According to r2SCAN, Y₂FeCoSi₄ (space group Amm2, #38) has a number of 3p electrons per silicon atom in filled states of 2.9 and an occupied Si 3p band centre relative to EF of -3.64 eV.
According to r2SCAN, RbSrBiBr₆ (space group P3̄1c, #163) has a non-SOC r2SCAN band gap of 4.21 eV.
At the r2SCAN level, La₃LuBeS₇ (space group P6₃, #173) shows a mh (∥ ab) of 1.1 m0 and a hole effective mass along the c axis of 1.1 m0.
At the r2SCAN+rVV10 level, BaPtAuBiSb (space group P21/m) shows a nearest-neighbour bond length d(Pt–Sb) of 2.69 Å, a nearest-neighbour bond length d(Pt–Bi) of 2.78 Å, a nearest-neighbour bond length d(Au–Bi) of 2.89 Å and a nearest-neighbour bond length d(Ba–Au) of 3.41 Å.